Simulation summary

[r2SCAN+rVV10] short-circuited IrO₂(100)/Hf₀.₅Zr₀.₅O₂(001)/IrO₂(100) capacitor with a polar Pca2_1 film and O-terminated electrodes, 8 cation planes thick, ordered alloy, rutile IrO2 strained to fit the film, abrupt single-domain model, polarization counted from cubic fluorite, with 1 O added for each outermost cation at its top interface, polarized away from the top interface, at the interface that the polarization points away from (remark: not checked against measurements; the film became distorted at an interface; the film reconstructed here): areal density of contacts from the film's Hf to the electrode's O = 1.3 per nm², shortest length of contacts from the film's Hf to the electrode's O = 2.26 Å, mean length of contacts from the film's Hf to the electrode's O = 2.26 Å, areal density of contacts from the film's Zr to the electrode's O = 3.8 per nm², shortest length of contacts from the film's Zr to the electrode's O = 2.27 Å, mean length of contacts from the film's Zr to the electrode's O = 2.49 Å